non-crystalline TiO₂, reaction Ti-O + H2O → Ti-OH + H-O of one molecule with one Ti-O bond, one bond chosen for a low-lying TS, d(Ti–O) = 1.88 Å, ∠Ti–O–Ti = 101° and 127° from this bond, 5 O on the attacked Ti, 3 Ti on the leaving O; r²SCAN+rVV10 (remark: this method missed its lab check on reaction energies; a learned potential made the glass; other bonds change too; the search is unsure in glasses with a metal; the attacked bond doesn't fully break); Δ_rG at 25 °C and gas partial pressures of 1 bar each: -0.06 eV; Δ_rG at 400 °C and gas partial pressures of 1 bar each: 0.56 eV; Δ_rG at 900 °C and gas partial pressures of 1 bar each: 1.35 eV
BPSG with an atomic ratio B:P:Si = 3:2:14 (modeled as Si₂₈B₆P₄O₇₅), reaction B-O + HF → B-F + H-O of one molecule with one B-O bond, one representative 1.35 Å B–O bond in a 142° B–O–Si linkage, with 3 O ligands on the attacked B and 1 B and 1 Si on the leaving O; r²SCAN+rVV10 (remark: this method missed its lab check on reaction energies; the glass is a bond-switching model); Δ_rG at 25 °C and gas partial pressures of 1 bar each: 0.07 eV; Δ_rG at 400 °C and gas partial pressures of 1 bar each: 0.61 eV; Δ_rG at 900 °C and gas partial pressures of 1 bar each: 1.29 eV